Calculated properties

MoCl5 on the wurtzite ZnO (10-10) surface, bare, molecular adsorption, coverage 0.75 nm⁻² / r²SCAN+rVV10 (remark: a bond of the surface opens) / deformation energy of the surface 4.69 eV / deformation energy of the adsorbate 4.35 eV / interaction energy of adsorbate and substrate frozen in their adsorbed geometries -12.79 eV / nonlocal correlation contribution to the adsorption energy (dispersion) -0.66 eV / zero-point vibrational energy difference upon adsorption 0.04 eV / maximum harmonic frequency of the adsorbate 652 cm^-1